DFT results

Crystal; Symmetry; experiment; Method; Result
Sn3PbSe4; Pm, No. 6; -; r²SCAN+rVV10; "mass per unit volume 6.62 g/cm3; decomposition energy (negative if stable) 9 meV atom⁻¹; crystal binding energy relative to isolated atoms 3.56 eV/atom"
MoWN4; P-6m2, No. 187; -; r2SCAN; "mass per unit volume 9.81 g/cm3; decomposition energy (negative if stable) 71 meV atom⁻¹; crystal binding energy relative to isolated atoms 5.84 eV/atom"
Nd3SrTe4; Pm-3m, No. 221; -; r2SCAN; "mass per unit volume 6.46 g/cm3; decomposition energy (negative if stable) 31 meV atom⁻¹; DOS at EF 0.50 per eV per atom"
Mn3NbO8; P2; -; r²SCAN+U; "mass per unit volume 5.31 g/cm3; decomposition energy (negative if stable) 39 meV atom⁻¹; DOS at EF 0.01 per eV per atom"
Pb6ZrO8; P21/c; -; r2SCAN; "mass per unit volume 8.20 g/cm3; decomposition energy (negative if stable) 31 meV atom⁻¹; crystal binding energy relative to isolated atoms 4.74 eV/atom"
Ba2AgBiTi4O12; Amm2; -; r2SCAN; "mass per unit volume 6.31 g/cm3; crystal binding energy relative to isolated atoms 5.96 eV/atom"
Os2YGe2; I4/mmm, No. 139; -; PBEsol; "mass per unit volume 11.71 g/cm3; decomposition energy (negative if stable) 67 meV atom⁻¹; DOS at EF 0.61 per eV per atom"
GaGeCN; P3m1, No. 156; -; r2SCAN; "mass per unit volume 6.00 g/cm3; decomposition energy (negative if stable) 211 meV atom⁻¹; crystal binding energy relative to isolated atoms 4.90 eV/atom"
Mo2TiC2; R-3m, No. 166; -; r2SCAN; "mass per unit volume 7.65 g/cm3; decomposition energy (negative if stable) 45 meV atom⁻¹; crystal binding energy relative to isolated atoms 6.70 eV/atom; DOS at EF 0.57 per eV per atom"
Sr2AlSn3; R3m; -; r2SCAN; "mass per unit volume 4.78 g/cm3; decomposition energy (negative if stable) 26 meV atom⁻¹; crystal binding energy relative to isolated atoms 3.37 eV/atom; DOS at EF 0.27 per eV per atom"
VFe4CoSi2; R3m; -; r2SCAN; "mass per unit volume 7.30 g/cm3; crystal binding energy relative to isolated atoms 4.99 eV/atom; DOS at EF 0.649 per eV per atom"
TiDyO2N; Pna21, No. 33; -; MS2; mass per unit volume 7.52 g/cm3
TaBi6O12; R-3, No. 148; -; r²SCAN+rVV10; "mass per unit volume 9.44 g/cm3; decomposition energy (negative if stable) 48 meV atom⁻¹; crystal binding energy relative to isolated atoms 4.68 eV/atom; DOS at EF 0.51 per eV per atom"
CdAl2S4; Pc; CdAl2S4 (thiogallate, I-4): density 3.06 g/cm³; r2SCAN; "mass per unit volume 3.07 g/cm3; decomposition energy (negative if stable) -39 meV atom⁻¹; crystal binding energy relative to isolated atoms 4.03 eV/atom"
Ti9Mg7N16; P2/m, No. 10; -; r2SCAN; "mass per unit volume 4.42 g/cm3; decomposition energy (negative if stable) -1 meV atom⁻¹; crystal binding energy relative to isolated atoms 5.71 eV/atom; DOS at EF 0.15 per eV per atom"
Lu3Sb2Te3; I4/mmm, No. 139; -; r²SCAN+rVV10; "mass per unit volume 8.39 g/cm3; decomposition energy (negative if stable) 58 meV atom⁻¹; crystal binding energy relative to isolated atoms 4.58 eV/atom; DOS at EF 0.15 per eV per atom"
Nb6AlAs; Pm-3; -; r2SCAN; "mass per unit volume 8.00 g/cm3; decomposition energy (negative if stable) 49 meV atom⁻¹; crystal binding energy relative to isolated atoms 5.95 eV/atom; DOS at EF 1.41 per eV per atom"
CaGeN2; Pna21, No. 33; -; r2SCAN; "mass per unit volume 4.31 g/cm3; decomposition energy (negative if stable) 15 meV atom⁻¹; crystal binding energy relative to isolated atoms 4.66 eV/atom"
Al2BC; P3m1, No. 156; -; r2SCAN; "mass per unit volume 2.79 g/cm3; decomposition energy (negative if stable) 301 meV atom⁻¹; crystal binding energy relative to isolated atoms 5.15 eV/atom; DOS at EF 0.16 per eV per atom"
Ba4InO; Cmcm; -; r²SCAN+rVV10; "mass per unit volume 5.16 g/cm3; decomposition energy (negative if stable) 27 meV atom⁻¹; crystal binding energy relative to isolated atoms 3.57 eV/atom; DOS at EF 0.20 per eV per atom"
Cu2Sr5O8; I4/mmm, No. 139; -; r²SCAN+U; "mass per unit volume 5.42 g/cm3; decomposition energy (negative if stable) 39 meV atom⁻¹"
Ti10Co2N5I3; P-4m2, No. 115; -; r2SCAN; "mass per unit volume 4.92 g/cm3; decomposition energy (negative if stable) 106 meV atom⁻¹; crystal binding energy relative to isolated atoms 5.41 eV/atom; DOS at EF 0.39 per eV per atom"
disilicon dinitride oxide (Si2ON2); Aea2, No. 41; Si2ON2 (orthorhombic, Cmc21): density 2.81 g/cm³ (theoretical density); r2SCAN; "mass per unit volume 2.91 g/cm3; decomposition energy (negative if stable) 9 meV atom⁻¹; crystal binding energy relative to isolated atoms 6.17 eV/atom"
Nb3SnK2O9; P3m1, No. 156; -; r2SCAN; "mass per unit volume 5.25 g/cm3; decomposition energy (negative if stable) 62 meV atom⁻¹; crystal binding energy relative to isolated atoms 5.89 eV/atom; DOS at EF 0.19 per eV per atom"